Computed values

Si(NHSiH₃)₂(NH₂)-NH₂ + H2O reaction in aqueous solution (H₂PO₄⁻-assisted Si–N cleavage, silicon nitride cluster model), 3 further explicit waters, etchant at 1 mol/L, associative path by PBE0-D3(BJ)/SMD//B3LYP-D4 (remark: this method missed its lab check; the change with temperature is unreliable; ωB97M-V's Si-N barriers are far below those from measured etch rates) → log10 of the per-bond transition state theory rate in s⁻¹ at 80 °C in 1 M etchant 4.1, log10 of the per-bond transition state theory rate in s⁻¹ at 160 °C in 1 M etchant 5.5
the aqueous cleavage of the Si-O bond of Si(OH)3-OHf(OH)3 (a cluster model of a silicate of Hf) by H3PO4, 3 further explicit waters, etchant at 1 mol/L, associative path by LC-ωPBE-D3(BJ)/SMD//B3LYP-D4 (remark: this method missed its lab check; the change with temperature is unreliable; the metal has fewer neighbors than in many solids, so may react far more easily than its film; the metal may hold too few waters; forms with a further bridge, which can be much lower, were left out) → log10 of the per-bond transition state theory rate in s⁻¹ at 80 °C in 1 M etchant 3.6, log10 of the per-bond transition state theory rate in s⁻¹ at 160 °C in 1 M etchant 5.5
wet-etch step in which HF in water breaks the Ge-Si bond of the SiGe cluster model GeH(GeH₃)(SiH₃)-SiH₃, 3 further explicit waters, etchant at 1 mol/L, direct path with no adduct by ωB97M-V/C-PCM//B3LYP-D4 (remark: this method missed its lab check; the change with temperature is unreliable; ωB97M-V's barriers for Ge and SiGe are far above those from measured etch rates) → log10 of the per-bond transition state theory rate in s⁻¹ at 80 °C in 1 M etchant -16.7
aqueous cleavage of the B-O bond of [B(OH)F2-OSiH3]⁻ (a cluster model of borosilicate glass) by water (helped by H3PO4), 3 further explicit waters, etchant at 1 mol/L, dissociative path by PBE0-D3(BJ)/SMD//B3LYP-D4 (remark: this method missed its lab check; the change with temperature is unreliable) → log10 of the per-bond transition state theory rate in s⁻¹ at 80 °C in 1 M etchant 1.4, log10 of the per-bond transition state theory rate in s⁻¹ at 160 °C in 1 M etchant 1.8